Simulation summary

| Formula | Symmetry | System | Method | Remark | Result |
|---|---|---|---|---|---|
| MgCdZn2Se4 | #121 | phosphorus at the selenium position (P_Se), 1-in-16 replacement | PBEsol | - | substitution energy 2.13 eV |
| MgZr3Pt2PdIn2 | Cm | neutral Zr interstitial, 27-atom cell, from the pure elements | HSE06 | doubtful: it includes the strain energy of another functional's geometry | formation energy 3.53 eV |
| hcp Ba | #194 | (10-10) surface plane, 15.0 Å thick film | LDA | - | surface energy 0.44 J/m² |
| Ag3BiTe4 | #31 | (010) surface plane, 15.5 Å thick film | r²SCAN | - | density of states within about 0.2 eV of the Fermi level 0.522 states/eV per atom |